Within HSE06 hybrid DFT, Sr3CdC4N8 (R-3m) (remark: doubtful: it includes the strain energy of another functional's geometry) is found to have an energy of mixing from CdCN2 and SrCN2 in the R-3m structure of 17.62 meV/atom.